Formula & Space group & Theory & Energy separation ΔE to the next valence band [eV] \\
\hline
LaOSe & I4/mmm & DFT (r2SCAN) & 0.00 \\